First-principles data

Compound, Case, Functional, Remark, Result
"hydroxylated α-Al2O3(0001), with 15.3 bridging OH per nm²", "surface O atom (bonded to H and 2 Al, and to In of the adsorbate; donating an H bond to O; level with the adsorbate-free surface's top heavy atom) beside intact adsorbed In(NMe2)3, coverage 0.73 per nm²", r²SCAN ΔSCF on r²SCAN+rVV10 geometries, "its lab check passed, but had no case like this", "O 1s binding energy (referenced to the vacuum level of the adsorbate-free surface, calibrated to one measured line) 536.11 eV; O 1s BE shift from the substrate signal 1.87 eV; initial-state part of BE(O 1s) − BE(substrate O 1s) 1.66 eV; final-state term of ΔE_B(O 1s) relative to the substrate peak 0.21 eV"
bare monoclinic HfO2(-111), "surface O atom (bonded to H and 2 Hf; 0.1 Å above the adsorbate-free surface's top heavy atom) beside reacted EtCOOH (split into C3H5O2 (on Hf) and H (on O)), coverage 0.76 per nm²", PBEsol ΔSCF on r²SCAN+rVV10 geometries, "its lab check passed, but had no case like this; other products may be lower", "O 1s binding energy (referenced to the vacuum level of the adsorbate-free surface, calibrated to one measured line) 537.25 eV; O 1s BE shift from the substrate signal 1.60 eV"
amorphous SiO2 with 4.1 OH per nm², "O atom (in C2H7O2Si; bonded to H and Si; donating an H bond to O) of the adsorbed product of the step O-SiMe(OMe)2* + H2O → O-SiMe(OH)(OMe)* + MeOH (earlier: SiMe(OMe)3 binds at O-H and loses OMe as MeOH), coverage 0.69 per nm²", r²SCAN ΔSCF on r²SCAN+rVV10 geometries, "its lab check passed, but had no case like this; one small patch, and a learned potential made the glass; the surface is metastable, as it has a lower form; the product may have lower forms", "O 1s binding energy (referenced to the vacuum level of the adsorbate-free surface, calibrated to one measured line) 537.93 eV; O 1s BE shift from the substrate signal -0.27 eV; initial-state part of BE(O 1s) − BE(substrate O 1s) -0.76 eV; final-state term of ΔE_B(O 1s) relative to the substrate peak 0.49 eV"
"amorphous Si3N4 with NH2 and NH surface densities of 4.3 and 4.3 nm⁻², respectively", "O atom (in a molecule with no bond to the surface; bonded to H and C; donating an H bond to O) of intact adsorbed hexafluoroacetylacetone (enol), coverage 0.86 per nm²", HSE06 ΔSCF on r²SCAN+rVV10 geometries, "its lab check passed, but had no case like this; one small patch, and a learned potential made the glass; the surface is metastable, as it has a lower form; at best metastable, as a reacted form is lower; less sure, as electrons probably drifted into a level that the hole pulls down; a charge-transfer final state, so the main line may lie higher", "O 1s binding energy (referenced to the vacuum level of the adsorbate-free surface, calibrated to one measured line) 538.41 eV"